crystal	space group	case	theory	remark	E_form [eV]
Na2Te3Mo3O16	C2	neutral Li interstitial, 24-atom cell, from the pure elements	HSE06	-	-1.5
MnAsS4	-	neutral As-on-S antisite (next to 1 As and 2 Mn) in a sheet, 36-atom cell, from the pure elements	HSE06	doubtful: it includes the strain energy of another functional's geometry	0.9
AlGe₂LaTi	I4̄m2	neutral titanium vacancy, 25-atom cell, from the pure elements	MACE-MPA-0 (machine-learned potential)	-	1.4
Au₄CrPd₄	I4/mmm	neutral chromium antisite on the gold site, 27-atom cell, from the pure elements	MACE-MPA-0 (machine-learned potential)	not the ground state	0.4
Ba₃O₉Ru₂Zn	P3̄m1	neutral oxygen vacancy (next to 2 Ru), 30-atom cell, from the pure elements	WC	doubtful: it includes the strain energy of another functional's geometry	3.8
Al₆CaCu₆	C2/m	neutral aluminum vacancy (site 3 of 3), 26-atom cell, from the pure elements	PBEsol	-	2.0
NbNi₂	P6₃/mmc	neutral nickel vacancy (site 1 of 2), 36-atom cell, Ni-rich	PBEsol	-	1.9
ordered PbS₀.₆₂₅Se₀.₃₇₅	P1̄	neutral selenium antisite on the lead site (site 4 of 4), 32-atom cell, from the pure elements	optB88-vdW	doubtful: it includes the strain energy of another functional's geometry	2.8
ordered Hf₀.₅Zr₀.₅N	P6̄m2	neutral nitrogen vacancy, 48-atom cell, from the pure elements	HSE06	doubtful: it includes the strain energy of another functional's geometry	3.5
Ag₂Mg₃Sr	P6/mmm	neutral strontium vacancy, 36-atom cell, from the pure elements	HSE06	doubtful: it includes the strain energy of another functional's geometry	2.5
IrMo₂Rh₅	Amm2	neutral rhodium vacancy (site 3 of 3), 32-atom cell, from the pure elements	MACE-MPA-0 (machine-learned potential)	-	2.4
BiCa₂CdSb	Cmc2₁	neutral cadmium vacancy, 30-atom cell, from the pure elements	r²SCAN	-	1.5
Ca3Y3AgS8	R-3m	neutral Ag-on-Y antisite, 30-atom cell, from the pure elements	r²SCAN	-	5.6
ordered In₀.₈₇₅Al₀.₁₂₅Sb	Amm2	neutral aluminum antisite on the antimony site (site 4 of 4), 32-atom cell, from the pure elements	PET-OMat-S (machine-learned potential)	-	1.6
GaMgPt₂	I4/mmm	neutral magnesium vacancy, 32-atom cell, from the pure elements	HSE06	doubtful: it includes the strain energy of another functional's geometry	1.7
Ag₃AuY₄	P4/mmm	neutral gold self-interstitial, 32-atom cell, from the pure elements	PET-OMat-S (machine-learned potential)	-	0.8